| formula | space group | theory | shear modulus [GPa] | Young's modulus [GPa] |
|---|---|---|---|---|
| As3 Ba7 | P6$_3$mc | r²SCAN | 11 | 28 |